| compound | space group | case | method | surface energy [J/m2] | lab value |
|---|---|---|---|---|---|
| zirconium carbosulfide MAX phase (112̄0) | P6₃/mmc | 3.4 Å thin film | PET-OMat-S (machine-learned potential) | 1.67 | - |
| rock-salt KCl | Fm-3m | (110) surface, 11.3 Å film | DFT (r2SCAN) | 0.30 | KCl (Fm-3m): mean surface energy = 0.11 J/m² (298 K) |
| orthorhombic indium oxide (0 1 0) | Pbcn | 5.5 Å thin film | r2SCAN+D3(BJ)-ATM | 1.65 | - |
| rhombohedral C1 N1 Zr2 (101̄0) | R3̄m | 3.8 Å thin film | DFT-PBEsol | 2.76 | - |